DFT results

Task: estimate the optPBE-vdW result for CdHg3STe3 (Amm2) (-1% biaxial strain parallel to (001)).
Answer: energy relative to the unstrained cell 0.716 meV/atom and mean in-plane stress, positive in tension -0.315 GPa